Simulation summary

Within rev-vdW-DF2, AgCrP2Se6 (C2) is found to have a net moment of 0.30 μB per atom.

Within BLYP, CdCu$_4$S$_5$ (R3m) is found to have a volume of 20.8 Å³ per atom.

Within PBE+D3(BJ), Fe$_4$AsPCl$_2$ (P4mm) is found to have a volume of 17.0 Å³ per atom.

cubic Na$_3$SbSe$_4$ ((001)-plane biaxial strain: -2.4%) was studied in PBE+D3(BJ), where its energy relative to the unstrained cell equals 4.027 meV/atom and its mean in-plane stress, positive in tension equals -1.050 GPa.